Calculated properties

Task: estimate the WC result for NbRuCoGa (space group F-43m).
Answer: total magnetic moment per atom 0.25 μB per atom

Q: What does rev-vdW-DF2 give for manganese disulfide (space group P6$_{3}$mc) ((0001) in-plane biaxial strain of -2.4%)?
A: The total magnetic moment per atom is 0.89 μB per atom.

Task: estimate the LDA+U result for nickel indium oxide (NiIn$_{2}$O$_{4}$) (space group Imma).
Answer: total magnetic moment per atom 0.29 μB per atom

Task: estimate the r2SCAN result for cesium manganese iron oxide (CsMnFeO$_{6}$) (space group P312).
Answer: total magnetic moment per atom 0.44 μB per atom

Q: What does r2SCAN+rVV10 give for strontium manganese nickel germanide (SrMnNiGe$_{2}$) (space group C2)?
A: The total magnetic moment per atom is 0.77 μB per atom.

Q: What does HSE12s give for potassium chromium fluoride (KCr$_{2}$F$_{7}$) (space group Cmmm) (remark: not the ground state)?
A: The total magnetic moment per atom is 0.60 μB per atom.

Task: estimate the PBEsol result for intermetallic Co$_{2}$Ru$_{2}$NiAg (space group Amm2).
Answer: total magnetic moment per atom 0.43 μB per atom

Q: What does LDA give for V$_{2}$TiS$_{4}$Se$_{2}$ (space group P3m1)?
A: The total magnetic moment per atom is 0.15 μB per atom.